Calculated properties

compound, space group, measured, functional, formation energy [eV per atom]
CdCoO3, Pnma, -, r2SCAN, -1.05
Cs4Rb8Cu12V7SbO32, R3m, -, r2SCAN, -1.83
Cu2Ni2Mo3O12, Pnma, -, r2SCAN, -1.67
Rh3InPb2, Cmmm, -, PBEsol, -0.05
TiSi2O6, P43212, -, r2SCAN, -3.05
Li2Ca2Sn2Te5, P-3m1, -, r2SCAN, -1.08
HfV6O17, C2, -, HSE06, -2.52
YZr2CN2, P4/nmm, -, r2SCAN, -1.61
Ti8Sb6Se9S16, P1, -, r²SCAN+rVV10, -1.02
CdP2O4F4, P2/c, -, r²SCAN+rVV10, -2.51
La3Ir2, R-3m, -, r2SCAN, -0.70
BaSrSn2Se4, P2, -, r²SCAN+rVV10, -1.37
KF, Fm-3m, formation enthalpy = -567.3 kJ/mol (298 K), PBEsol, -2.72
BaTb2O4, Pnma, -, r2SCAN, -3.58
BeHfTe, P4/nmm, -, r²SCAN+rVV10, -0.06
Sr3Ge2As4, P-1, -, PBEsol, -0.79